DFT results

We ran MACE-MPA-0 (machine-learned potential) on ScBi3S6 in R-3 and found that its second-order elastic constant C44 is 17.38 GPa and its Hill-averaged Poisson ratio is 0.372. When ZnGa2Po4 in I-42m is calculated with PET-MAD-S 1.6 (machine-learned potential), the second-order elastic constant C44 is 23.23 GPa, the Hill-averaged Poisson ratio is 0.270, the polycrystalline P-wave velocity is 2.740 km/s, the shear sound speed (polycrystalline) is 1.539 km/s and the Debye temperature from elastic wave velocities is 159.1 K. We ran PET-MAD-S 1.6 (machine-learned potential) on HfTa3V8 in P3m1 and found that its second-order elastic constant C44 is 62.72 GPa and its Hill-averaged Poisson ratio is 0.330. We ran PET-OMat-S (machine-learned potential) on VPd in P4/nmm and found that its second-order elastic constant C44 is 48.24 GPa and its Hill-averaged Poisson ratio is 0.428. When W6Ni7 in R-3m is calculated with EAM (force field), the second-order elastic constant C44 is 70.92 GPa, the Hill-averaged Poisson ratio is 0.314, the polycrystalline P-wave velocity is 4.790 km/s, the shear sound speed (polycrystalline) is 2.495 km/s and the Debye temperature from elastic wave velocities is 350.5 K. We ran PET-OMat-S (machine-learned potential) on Fe8Pt in I4/mmm and found that its second-order elastic constant C44 is 104.5 GPa, its highest Gamma-point phonon wavenumber of the calculated cell is 316.7 cm-1, its Hill-averaged Poisson ratio is 0.293, its polycrystalline P-wave velocity is 5.125 km/s, its shear sound speed (polycrystalline) is 2.771 km/s and its Debye temperature from elastic wave velocities is 399.4 K. When BaTiPt in P4/nmm is calculated with PET-MAD-S 1.6 (machine-learned potential), the second-order elastic constant C44 is 20.53 GPa, the Hill-averaged Poisson ratio is 0.292, the polycrystalline P-wave velocity is 2.880 km/s, the shear sound speed (polycrystalline) is 1.561 km/s and the Debye temperature from elastic wave velocities is 173.6 K. When LaRuNiAs2 in P4/nmm is calculated with PET-OMat-S (machine-learned potential), the second-order elastic constant C44 is 70.17 GPa, the Hill-averaged Poisson ratio is 0.282, the polycrystalline P-wave velocity is 5.061 km/s, the shear sound speed (polycrystalline) is 2.789 km/s and the Debye temperature from elastic wave velocities is 354.3 K. When Au8Cu in I4/mmm is calculated with MACE-MPA-0 (machine-learned potential), the second-order elastic constant C44 is 31.29 GPa, the Hill-averaged Poisson ratio is 0.424, the polycrystalline P-wave velocity is 3.072 km/s, the shear sound speed (polycrystalline) is 1.113 km/s and the Debye temperature from elastic wave velocities is 145.0 K. We ran SevenNet-0 (machine-learned potential) on BaPdNiZn in R3m and found that its second-order elastic constant C44 is 11.01 GPa, its Hill-averaged Poisson ratio is 0.326, its polycrystalline P-wave velocity is 3.380 km/s, its shear sound speed (polycrystalline) is 1.718 km/s and its Debye temperature from elastic wave velocities is 201.7 K. We ran PBEsol on yttrium pyrogermanate (Y2Ge2O7) in P4_32_12 and found that its second-order elastic constant C44 is 40.39 GPa, its Hill-averaged Poisson ratio is 0.323, its polycrystalline P-wave velocity is 6.607 km/s, its shear sound speed (polycrystalline) is 3.377 km/s and its Debye temperature from elastic wave velocities is 479.0 K. When Ti2PtAl3 in P63/mmc is calculated with EAM (force field) (remark: doubtful: it relaxed to a cell whose proportions differ from the given one's by over 8%), the second-order elastic constant C44 is 17.43 GPa, the highest Gamma-point phonon wavenumber of the calculated cell is 422.6 cm-1, the Hill-averaged Poisson ratio is 0.400, the polycrystalline P-wave velocity is 4.533 km/s, the shear sound speed (polycrystalline) is 1.853 km/s and the Debye temperature from elastic wave velocities is 244.9 K.